Calculated properties

[mTASK] dolomite-type BaB2SnO6, Ga dopant on a Sn site, 1 out of 4: net spin moment of the cell = 1 μB, largest spin moment on one atom = 0.094 μB
[DFT (PBEsol)] KAgF6 in R-3m, Hg substituting for Ag, 1 in 4: net spin moment of the cell = 1 μB, largest spin moment on one atom = 0.261 μB
[DFT-LDA] AgInSe2O8 in C2/m, F dopant on an O site (site 2 of 3), 1 out of 32: net spin moment of the cell = 1 μB, largest spin moment on one atom = 0.416 μB
[DFT (PBEsol)] Mg3Y2Cu in R-3m, Fe dopant on a Cu site, 1 out of 4 (remark: doubtful): net spin moment of the cell = 2.174 μB